Calculated properties

Cd3Mg2Se2Te4Zn (C2) was studied in r²SCAN, where its static k value equals 9.3. B4N3P (Cm) was studied in PBEsol (remark: doubtful), where its static k value equals 9.1. lead metastannate (R-3) (at 9 GPa) was studied in PBEsol, where its static k value equals 16.0. When PbSnO3 (phase not stated) at ambient pressure is measured, the static permittivity is 12 (ceramic, 293 K, at 1 MHz). Within SG4, AlAsIn2P2 (I-4m2) (remark: doubtful) is found to have a static k value of 14.0. Within PBEsol, Cl2I4Rb2Ti (C2/m) (remark: doubtful) is found to have a static k value of 15.7. Within PBEsol, CaMgSe2 (R-3m) is found to have a static k value of 14.1. Within r²SCAN, BaO3PbSn (Cc) is found to have a static k value of 12.4. ordered Hf0.75Ti0.25O2 (C2/m) (-0.8% biaxial strain in the (001) plane) was studied in r2SCAN+D3(BJ), where its static k value equals 55.5. OPoSr2 (P4/nmm) (+3% shear strain between [001] and [110]) was studied in PBEsol, where its static k value equals 14.3. LiNOZr (Pmmn) was studied in PBEsol, where its static k value equals 35.8. Within PBEsol, ordered Na0.75Li1.25S (Pm) is found to have a static k value of 10.6. KO2Ta (P63/mmc) was studied in r²SCAN, where its static k value equals 10.7.